Simulation summary

| formula | space group | theory | remark | result |
|---|---|---|---|---|
| ScLaLuAlO6 | R3 | DFT-LDA | - | conduction-band effective mass 2.83 m_e |
| antiperovskite Ti₃AlC | - | MACE-MPA-0 (machine-learned potential) | without LO-TO splitting | highest Γ-point phonon frequency 558 cm-1 |